Calculated properties

When InScLiCa [No. 216] (in the CaMgScIn lattice) is calculated with optB88-vdW (remark: without LO-TO splitting), the highest zone-center phonon is 263 cm⁻¹. We ran PBEsol on CdZnGeSe4 [I-4] (-2.4% uniaxial strain along [100]) and found that its theoretical smallest direct gap is 0.798 eV.